Relaxed structures from a DFT study of Si on Ga's site next to a vacancy of Ga in InGaZnO4 (P2/m)

They can include metastable forms and reference structures, such as a clean host or a free molecule. Learned potentials proposed many of the starting structures, and made any amorphous part.

A periodic cell (Ga22In24O96SiZn24, charge -1, net moment 1 μB), relaxed in HSE06:
167
Lattice="-6.6269 -7.6318 8.5523 -6.6422 7.5823 -8.6074 -3.3892 -9.5682 -8.6349" pbc="T T T"
O -9.939 -2.15 -15.044
O -13.306 -5.798 -12.842
O -6.708 -5.775 -12.808
O -8.375 -2.909 -12.822
O -10.001 -5.767 -12.701
O -11.634 -2.919 -12.691
O -8.353 2.828 -12.677
O -10.048 -0.092 -12.607
In -11.665 -4.828 -11.681
In -8.365 -4.822 -11.713
In -6.691 -1.947 -11.695
In -8.396 0.871 -11.719
In -10.005 -1.946 -11.64
O -11.67 -6.74 -10.695
O -6.759 -3.849 -10.731
O -8.365 -6.705 -10.555
O -8.311 -1.044 -10.625
O -9.995 -3.868 -10.547
Zn -6.687 -3.847 -8.76
Zn -11.684 -6.75 -8.694
O -4.976 -4.677 -8.65
Zn -8.332 -1.012 -8.666
Ga -6.7 -9.562 -8.615
O -13.357 -7.781 -8.564
Ga -8.343 -6.727 -8.609
Ga -10.021 -3.882 -8.604
Ga -5.037 -1.007 -8.591
Ga -6.693 1.846 -8.612
Ga -15.015 -6.749 -8.528
Zn -4.998 -6.626 -8.534
O -6.737 -7.693 -8.425
O -8.378 -4.826 -8.365
O -10.058 -1.999 -8.373
O -6.714 3.725 -8.386
O -9.949 -7.655 -8.336
O -11.631 -4.793 -8.322
O -8.283 0.925 -8.268
O -6.627 -1.944 -8.228
O -14.839 -6.675 -6.662
O -13.349 -9.638 -6.507
O -6.721 -9.558 -6.471
O -8.394 -6.751 -6.462
O -9.944 -9.546 -6.365
O -11.594 -6.707 -6.387
O -5.29 -6.225 -6.426
O -10.043 -3.914 -6.447
O -11.704 -1.025 -6.435
O -5.044 -0.981 -6.413
O -6.701 1.838 -6.42
O -8.348 4.688 -6.445
O -13.283 -3.851 -6.347
O -8.255 -0.97 -6.308
O -9.926 1.879 -6.335
O -4.893 4.729 -6.315
Ga -14.896 -10.603 -6.176
Ga -8.317 -10.506 -6.193
Ga -9.991 -7.66 -6.183
Ga -11.674 -4.829 -6.175
O -3.696 -3.969 -6.248
O -6.45 -3.824 -6.236
Zn -11.649 -10.558 -6.117
Zn -13.36 -7.682 -6.1
Zn -6.627 -7.602 -6.059
Zn -8.309 -4.825 -6.087
Zn -9.991 -1.967 -6.083
Zn -3.379 -1.976 -6.051
Ga -6.625 -1.912 -6.116
Ga -8.302 0.92 -6.118
Zn -5.073 -10.535 -6.046
Zn -4.991 0.945 -6.022
Zn -6.637 3.779 -6.05
Si -5.093 -4.739 -5.866
O -8.307 -10.509 -4.263
O -10.004 -7.653 -4.232
O -11.658 -4.835 -4.223
O -5.073 -4.793 -4.192
O -13.298 -1.978 -4.222
O -6.658 -1.947 -4.175
O -8.312 0.921 -4.176
O -9.993 -13.412 -4.069
O -11.653 -10.532 -4.137
O -13.289 -7.671 -4.112
O -6.651 -7.648 -4.073
O -8.288 -4.782 -4.096
O -9.957 -1.951 -4.099
O -3.329 -1.928 -4.053
O -11.617 0.947 -4.015
O -4.962 0.951 -4.037
In -8.316 -12.428 -3.157
In -9.991 -9.553 -3.196
In -11.669 -12.444 -3.077
In -6.679 -9.566 -3.082
In -11.666 -6.728 -3.088
In -8.325 -6.712 -3.097
In -13.313 -3.883 -3.129
In -9.994 -3.867 -3.114
In -11.634 -1.011 -3.104
In -8.317 -0.99 -3.086
In -4.989 -0.973 -3.052
In -1.673 -0.959 -3.063
In -4.999 -6.752 -3.012
In -6.693 -3.838 -2.997
In -3.328 -3.814 -3.013
In -9.952 1.874 -3.008
In -6.633 1.884 -3.045
In -3.31 1.897 -3.026
O -11.751 -14.338 -2.106
O -6.697 -11.474 -2.091
O -9.939 -11.408 -2.123
O -8.375 -8.631 -2.1
O -10.004 -5.778 -2.103
O -11.66 -2.941 -2.104
O -5.026 -2.895 -2.054
O -6.669 -0.048 -2.062
O -8.258 -14.236 -1.965
O -11.637 -8.646 -1.976
O -13.331 -5.78 -1.997
O -6.661 -5.759 -1.954
O -3.393 -5.69 -2.03
O -8.338 -2.897 -1.955
O -9.961 -0.092 -1.969
O -5.072 -8.657 -1.886
O -1.669 -2.861 -1.92
O -3.331 -0.028 -1.922
O -9.967 -15.24 -0.153
Ga -10.032 -11.447 -0.24
Zn -10.02 -17.15 -0.125
Zn -6.723 -11.474 -0.093
Zn -8.34 -8.622 -0.116
Zn -9.973 -5.775 -0.111
Zn -3.351 -5.736 -0.055
Zn -11.625 -2.921 -0.124
Zn -4.992 -2.883 -0.057
Zn -6.633 -0.023 -0.079
Ga -5.045 -8.616 0.032
Ga -6.676 -5.772 0.007
Ga -8.317 -2.917 -0.005
Ga -1.677 -2.865 0.021
Ga -9.961 -0.058 -0.023
O -11.706 -6.755 0.143
O -8.483 -12.344 0.178
O -10.054 -9.623 0.227
O -5.064 -6.733 0.188
O -6.705 -3.886 0.157
O -8.344 -1.038 0.188
O -1.704 -0.982 0.222
O -6.649 -9.534 0.33
O -8.275 -6.696 0.276
O -9.917 -3.839 0.278
O -3.28 -3.789 0.321
O -11.586 -0.98 0.294
O -4.914 -0.939 0.327
O -6.702 -5.778 2.137
O -8.319 -2.937 2.136
O -9.891 -5.737 2.242
O -8.286 -8.589 2.275
O -4.921 -2.842 2.275
Ga -6.664 -9.562 2.444
Zn -8.44 -12.475 2.485
Ga -8.289 -6.71 2.502
Ga -9.915 -3.863 2.453
Ga -3.302 -3.818 2.472
Zn -5.005 -6.675 2.618
Zn -6.629 -3.856 2.603
O -8.291 -6.694 4.422
In -6.604 -5.697 5.771
O -6.656 -7.714 6.521
